DFT results

Co4ZnMgS8 [F-43m], -2% biaxial strain parallel to (111) | r²SCAN | volume: 15.7 Å³ per atom
TaW2Mo8 [C2/m] | r²SCAN | density of states within about 0.4 eV of the Fermi level: 0.498 states/eV per atom
AgZrF6 [Fm-3m] | DFT-LDA (remark: doubtful: it includes the strain energy of another functional's geometry) | formation energy: -2.85 eV per atom
ZrS2 [P63/mmc] | r2SCAN+D3(BJ) | volume: 22.6 Å³ per atom
Ni3Co6NbTi2 [R3m], -1% biaxial strain parallel to (11-20) | PET-OMat-S (machine-learned potential) | volume: 11.7 Å³ per atom
Cs2MgMnAg2S4 [C222] | GGA-PBEsol | onset of strong absorption (10 per μm): 2.759 eV | reflectance at 589 nm: 21.78 % | refractive index at 589 nm: 2.744 | extinction coefficient at 589 nm: 0.116 | refractive index at 193 nm: 1.695 | extinction coefficient at 193 nm: 1.450
SnNiAu2 [P4/nmm] | GGA-PBEsol | formation energy: -0.09 eV per atom
Sc5AlGaN7 [R3m] | GGA-PBEsol | volume: 10.5 Å³ per atom